{"formula": "Fr2KTaTe4", "sg": "I-42m, no. 121", "xc": "r2SCAN+rVV10", "ab-plane effective electron mass [m_0]": 0.85, "electron effective mass along c [m_0]": 0.96}
{"formula": "Nb2Ni9Ga", "sg": "P4/mmm, no. 123", "xc": "r2SCAN", "NN Nb–Ni separation [Å]": 2.52, "NN Ni–Ga separation [Å]": 2.52, "NN Ni–Ni separation [Å]": 2.52}
{"formula": "ScAmO3", "sg": "Pnma, no. 62", "xc": "r2SCAN", "N_v at 300 K [cm^-3]": 8e+19, "energy separation to the next valence band of the same spin [eV]": 0.04, "energy offset to the valence-band maximum of the other spin channel [eV]": 2.15}
{"formula": "CaYAg6", "sg": "Pm-3, no. 200", "xc": "r2SCAN", "plasma frequency [eV]": 4.02, "rms band velocity at the Fermi level [×10⁵ m/s]": 4.60, "λ × ρ_0 [×10⁻¹⁶ Ω m²]": 16.0}